Within DLPNO-CCSD(T)/CBS//B3LYP-D4 plus ωB97M-V/SMD solvation, the aqueous cleavage of the Si-As bond of SiH2(OH)-AsH2 (a cluster model of arsenic-doped silicon) by acid hydrolysis with H3O⁺ (3 further explicit waters, etchant at 1 mol/L, associative path) (remark: this method missed its lab check; probably too high, as the hydronium must stay beside the bond) is found to have a complexation free energy at 25 °C (reactant complex minus separated reactants) of 34.2 kJ mol⁻¹, a Gibbs free energy of TS1 relative to the separated reactants (2 H transfers) at 25 °C of 93.3 kJ mol⁻¹, a ΔG(IM1) vs. separated reactants (bond intact, 25 °C) of 68.2 kJ mol⁻¹, a Gibbs free energy of the second intermediate (adduct) relative to the separated reactants at 25 °C of 39.2 kJ mol⁻¹ and a Gibbs free energy of the product complex relative to the separated reactants at 25 °C of -23.4 kJ mol⁻¹.
Within rev-vdW-DF2, the CH4* → CH3* + H* step on an Mo(321) surface pre-dosed with 7.2 CH3 per nm² (1.11 nm² cell) (remark: not checked against measurements; the search may have missed a lower arrangement of the layer) is found to have a surface reaction energy ΔE, each adsorbate in its own cell of -0.42 eV.
the initial complex formed between WBr5 and CH3OH in the gas phase before protolytic cleavage to W(CH3O)Br4 and HBr (doublet) was studied in ωB97M-V//ωB97X-D3(BJ) (remark: not checked against measurements; strong spin-orbit coupling is left out), where its ΔH_298 with respect to the isolated reactants equals -76.7 kJ mol⁻¹.
Palladium impurity atoms dissolved in RuTi (Pm-3m, no. 221) (rich limits set by the pure elements or spontaneous vacancies, ignoring other compounds) was studied in optB86b-vdW on r2SCAN geometries (remark: the same calculation in r2SCAN missed its lab check; this route is in doubt), where its equilibrium activation energy for diffusion by the Ru vacancy mechanism, relative to its most stable site (Ru-rich limit) equals 6.75 eV and its activation energy for Ru-vacancy-mediated diffusion at equilibrium under Ti-rich conditions, referenced to the most stable site equals 4.93 eV.
Within PBEsol, the band of the antisymmetric C-H stretch of CH3 bonded to O (2 modes per cell) at the reacting site after the step O-HfCl3* + MeOH → O-HfCl2(OMe)* + HCl (earlier: HfCl4 binds at O-H and loses Cl as HCl) on (101)-oriented alpha-cristobalite SiO2 with 4.9 Q3 Si-OH surface sites per nm² (1.6 nm² cell) (remark: not checked against measurements; the product may have lower forms; rough, from few k-points) is found to have a sum of the two in-plane components of the infrared intensity per cell of 16 km/mol.
Within r2SCAN, a suspended (110)-oriented film, 5.08 nm in thickness, of IrAl (Pm-3m, no. 221) (24 atomic layers, 300 K, current along [001], by projection on atomic spheres) is found to have a G_layer/G_total (ballistic, layer 1 from the top, Al/Ir) of 9.5 %, a G_layer/G_total (ballistic, layer 2 from the top, Al/Ir) of 6.3 %, a G_layer/G_total (ballistic, layer 3 from the top, Al/Ir) of 4.4 %, a G_layer/G_total (ballistic, layer 4 from the top, Al/Ir) of 3.3 %, a G_layer/G_total (ballistic, layer 5 from the top, Al/Ir) of 3.2 % and a G_layer/G_total (ballistic, layer 6 from the top, Al/Ir) of 3.3 %.
Within optB86b-vdW, an antiparallel bilayer of CdI2-type ZnBr2 on HfSe2 in AbC CbA stacking (sites lettered from the bottom, anions in capitals, strained to a common lattice) (remark: not checked against measurements; sensitive to the choice of valence shells) is found to have an energy referenced to the AbC AcB stacking order of 66.20 meV per unit cell and an interlayer distance between facing atomic planes of 3.729 Å.
Within r2SCAN+rVV10, the etch step (*Ge)2(*GeI)GeI + H(g) → Ge-H-Ge, with the radical bridging the two atoms whose bond has parted (H• breaking the Ge-Ge back bond) on dimer-reconstructed Ge(100)-(2×1) surface with each dimer atom capped by one I (1.28 nm² cell) (remark: a structure isn't fully relaxed; its electronic state is in doubt) is found to have a ΔZPE of reaction (separated reactants → product) of 0.15 eV.